{"formula": "(100) pyrite-type GeN2 surface", "sg": "Pa-3", "case": "outermost layer N, subsurface Ge, from the bulk band edges", "xc": "DFT-HSE06", "E_vac − E_CBM [eV]": 2.25}
{"formula": "(110) La2NiO3F2 surface", "sg": "Cccm", "case": "outermost layer La, subsurface F, from the bulk band edges", "xc": "DFT-HSE06", "E_vac − E_CBM [eV]": -0.50}
{"formula": "(001) CaIrO3-type Fe2O3 surface", "case": "outermost layer half a plane of FeO, subsurface O, from the bulk band edges", "xc": "DFT-HSE06", "E_vac − E_CBM [eV]": 4.60, "expt.": "Fe2O3 (α, R-3c): electron affinity = 4.5 eV"}
{"formula": "(112) MgCrO4 surface", "sg": "Cmcm", "case": "outermost layer O, subsurface O, O and CrO, from the bulk band edges", "xc": "DFT-r2SCAN", "E_vac − E_CBM [eV]": 5.72}
{"formula": "AgCuAl2O4", "sg": "P-6m2", "case": "(10-10) surface, ending in CuO2 over 2 Al, from the bulk band edges", "xc": "DFT-HSE06", "E_vac − E_CBM [eV]": 3.44}
{"formula": "(111) SrCu2O3 surface", "sg": "Cmmm", "case": "outermost layer O, subsurface Cu, from the bulk band edges", "xc": "DFT-HSE06", "E_vac − E_CBM [eV]": 2.24}
{"formula": "(01-1) Gd5Y11O24 surface", "sg": "P1", "case": "outermost layer GdO3, subsurface 2 Y, from the bulk band edges", "xc": "DFT-r2SCAN", "E_vac − E_CBM [eV]": 0.63}
{"formula": "(02-21) ZnP2N4 surface", "sg": "R-3", "case": "outermost layer P, subsurface N, P and ZnN3, from the bulk band edges", "xc": "DFT-HSE06", "E_vac − E_CBM [eV]": 1.31}
{"formula": "GaAlTe3", "sg": "Cc", "case": "(010) surface, ending in AlTe2 over Te, from the bulk band edges", "xc": "DFT-HSE06", "E_vac − E_CBM [eV]": 3.90}
{"formula": "(100) PX-phase PbTiO3 surface", "case": "outermost layer Pb (out of PbO), subsurface O, O, O (out of PbO) and PbTi, from the bulk band edges", "xc": "DFT-HSE06", "E_vac − E_CBM [eV]": 2.09}
{"formula": "MgPdO3", "sg": "R3c", "case": "(10-14) surface, ending in half a plane of O over O and Pd, from the bulk band edges", "xc": "DFT-HSE06", "E_vac − E_CBM [eV]": 5.99}
{"formula": "(10-1) BiSc3S6 surface", "sg": "P21/m", "case": "outermost layer S, subsurface Sc, from the bulk band edges", "xc": "DFT-r2SCAN", "E_vac − E_CBM [eV]": 4.15}
{"formula": "(111) BaIr2Si9 surface", "sg": "C2/c", "case": "outermost layer BaSi, subsurface 4 Si, from the bulk band edges", "xc": "DFT-HSE06", "E_vac − E_CBM [eV]": 3.09}
{"formula": "(0001) BiSbTe3 surface", "sg": "R3m", "case": "outermost layer Te, subsurface Bi, from the bulk band edges", "xc": "r2SCAN+rVV10", "E_vac − E_CBM [eV]": 4.53}
{"formula": "(100) Ba3SiS5 surface", "sg": "Pnma", "case": "outermost layer Ba, subsurface S and 2 S, from the bulk band edges", "xc": "r2SCAN+rVV10", "E_vac − E_CBM [eV]": 1.19}
{"formula": "Ca2FeO3Cl", "sg": "P4/nmm", "case": "(100) surface, ending in Ca2FeO3Cl over Ca2FeO3Cl, from the bulk band edges", "xc": "DFT-HSE06", "E_vac − E_CBM [eV]": 1.76}
{"formula": "(110) ZnCoPdO4 surface", "sg": "Imma", "case": "outermost layer Zn, subsurface CoPdO4, from the bulk band edges", "xc": "DFT-HSE06", "E_vac − E_CBM [eV]": 3.98}
{"formula": "Ag2TeS3", "sg": "Cmc21", "case": "(010) surface, ending in Ag2S2 over S, from the bulk band edges", "xc": "DFT-HSE06", "E_vac − E_CBM [eV]": 4.30}
{"formula": "(0001) Sr3Nb2O8 surface", "sg": "R-3m", "case": "outermost layer Sr, subsurface 3 O, from the bulk band edges", "xc": "DFT-r2SCAN", "E_vac − E_CBM [eV]": -0.46}
{"formula": "Zr2(PO4)2(SeO4)", "sg": "Cc", "case": "(001) surface plane, outermost layer O, subsurface Zr, from the bulk band edges", "xc": "DFT-HSE06", "E_vac − E_CBM [eV]": 3.67}
{"formula": "(10-12) SrMg2P2 surface", "sg": "P-3m1", "case": "outermost layer P, subsurface Mg, from the bulk band edges", "xc": "DFT-r2SCAN", "E_vac − E_CBM [eV]": 2.79}
{"formula": "Sr2RhSbO6", "sg": "P21/c", "case": "(001) surface, ending in Sr2O2 over 2 O, from the bulk band edges", "xc": "DFT-r2SCAN", "E_vac − E_CBM [eV]": 1.90}
{"formula": "SiAsSe3", "sg": "R-3", "case": "(0001) surface, ending in 3 Se over Si, from the bulk band edges", "xc": "r2SCAN+rVV10", "E_vac − E_CBM [eV]": 3.96}
{"formula": "(20-1) CoC2O4·2H2O surface", "sg": "C2/c", "case": "outermost layer 2 H, subsurface O, from the bulk band edges", "xc": "DFT-HSE06", "E_vac − E_CBM [eV]": 1.97}